DFT results

WNbMo2 (space group P2/m)
functional: DFT-PBE
density of electronic states g(E) within roughly 0.2 eV on either side of the Fermi level: 0.459 states/eV per atom
average v_F: 7.560 10⁵ m/s

Mn2Ni2N (space group Cmmm), under an applied pressure of 3 GPa
functional: DFT-PBE
density of electronic states g(E) within roughly 0.2 eV on either side of the Fermi level: 0.727 states/eV per atom
spin polarisation in the vicinity of the Fermi level: -26.78 %
maximum spin magnetic moment on a single atom: 2.725 Bohr magnetons

Cu3Au-type PdCu3, (001) in-plane biaxial strain of -3%
functional: revPBE
density of electronic states g(E) within roughly 0.2 eV on either side of the Fermi level: 0.352 states/eV per atom
average v_F: 7.206 10⁵ m/s

HfZrMoSe6, nanosheet
functional: DFT (LDA)
density of electronic states g(E) within roughly 0.2 eV on either side of the Fermi level: 0.548 states/eV per atom
spin polarisation in the vicinity of the Fermi level: 15.61 %
maximum spin magnetic moment on a single atom: 1.009 Bohr magnetons